First-principles data

potassium magnesium zinc fluoride (K2MgZnF6) (Fm-3m) was studied in DFT-LDA (remark: doubtful: it includes the strain energy of another functional's geometry), where its E_mix (ref. KMgF3 and KZnF3, both Pm-3m) equals 1.633 meV atom⁻¹.